First-principles data

At the transition-state theory on r2SCAN+rVV10 (no better than guessing on published processes) level, the initial uptake of trichloro(cyclopentadienyl)hafnium after the inhibitor bis(dimethylamino)dimethylsilane (100 Pa; a full layer wherever it stays) on pair of bare W(110) and, as its reference, amorphous SiO₂ with 4.1 OH/nm² (precursor pressure of 10 Pa) (remark: this method missed its lab check on sticking probabilities; first steps on ideal surfaces, not a film's selectivity; one patch of a glass that a learned potential made; the limits are for a further step that takes 1 s or no time; the slab has a lower form; this approach missed its lab check on selectivity; uptake on SiO2 may be too high; uptake on W(110) may be too high) shows a minimum log10 ratio of the uptake rate on W(110) to that on SiO₂ at 150 °C of -6.1 and an upper end of the range of log10(rate on W(110) / rate on SiO₂) for uptake at 150 °C of -5.0.